crystal & symmetry & system & method & remark & result \\
\hline
rhombohedral KNbO$_3$ & - & Si atom occupying an O lattice site ($\mathrm{Si_{O}}$), 1 in every 21 substituted & DFT (PBEsol) & - & M$_{tot}$ per cell 2 μ_B; highest spin magnetic moment among all atomic sites 0.656 μ_B \\
YBiO3 & C2/c & Zn substituting for Bi, 1 in 8 & r²SCAN+rVV10 & - & M$_{tot}$ per cell 1 μ_B; highest spin magnetic moment among all atomic sites 0.302 μ_B \\
Li$_2$SnF$_6$ & P4$_2$/mnm, #136 & neutral missing F atom ($\mathrm{v_{F}}$) (site 1 of 2), simulation box of 36 atoms & DFT (PBEsol) & - & M$_{tot}$ per cell 1 μ_B; highest spin magnetic moment among all atomic sites 0.371 μ_B \\
BaTiAs$_2$O$_8$ & P$\bar{3}$, #147 & Sn atom occupying an As lattice site ($\mathrm{Sn_{As}}$), 1 in every 6 substituted & TM & - & M$_{tot}$ per cell 1 μ_B; highest spin magnetic moment among all atomic sites 0.495 μ_B \\
X1-La$_2$SiO$_5$ & - & Sr atom occupying a La lattice site ($\mathrm{Sr_{La}}$) (7-fold site), 1 in every 8 substituted & DFT (PBEsol) & - & M$_{tot}$ per cell 1 μ_B; highest spin magnetic moment among all atomic sites 0.288 μ_B \\
stannite-type SnHgCu2Te4 & - & W-on-Hg substitution (W(Hg)), substitution level 1/4 & SOGGA & doubtful: the moment doesn't fit the electron count, so bands are partly filled on this k-mesh & M$_{tot}$ per cell 0.991 μ_B; highest spin magnetic moment among all atomic sites 0.619 μ_B \\
Li$_2$O & Pnma, #62 & P atom occupying an O lattice site ($\mathrm{P_{O}}$), 12.5% P-doped & PBEsol+SOC & - & M$_{tot}$ per cell 0.998 μ_B; highest spin magnetic moment among all atomic sites 0.295 μ_B; magnitude of the largest atomic orbital magnetic moment 0.003 μ_B \\
AsOF & Pna2$_1$, #33 & neutral missing F atom ($\mathrm{v_{F}}$), simulation box of 24 atoms & rVV10 & doubtful: it relaxed to a cell whose proportions differ from the given one's by over 8% & M$_{tot}$ per cell 1 μ_B; highest spin magnetic moment among all atomic sites 0.203 μ_B \\
Al$_5$NP$_4$ & I$\bar{4}$, #82 & neutral missing Al atom ($\mathrm{v_{Al}}$) (next to 4 P), simulation box of 30 atoms & r2SCAN meta-GGA & - & M$_{tot}$ per cell 3 μ_B; highest spin magnetic moment among all atomic sites 0.286 μ_B \\
La3ScO6 & Amm2 & Cl substituting for O (next to 2 Sc), 1 in 18 & DSH & - & M$_{tot}$ per cell 1 μ_B; highest spin magnetic moment among all atomic sites 0.142 μ_B \\
Sr$_3$MoO$_6$ & R$\bar{3}$, #148 & Sc atom occupying a Sr lattice site ($\mathrm{Sc_{Sr}}$), 1 in every 12 substituted & r2SCAN meta-GGA & - & M$_{tot}$ per cell 1 μ_B; highest spin magnetic moment among all atomic sites 0.532 μ_B \\
Na2ScCrSe4 & P2/m & neutral Na vacancy (site 1 of 2), 32-atom cell & DFT (PBEsol) & doubtful: the moment doesn't fit the electron count, so bands are partly filled on this k-mesh & M$_{tot}$ per cell 11.29 μ_B; highest spin magnetic moment among all atomic sites 2.890 μ_B \\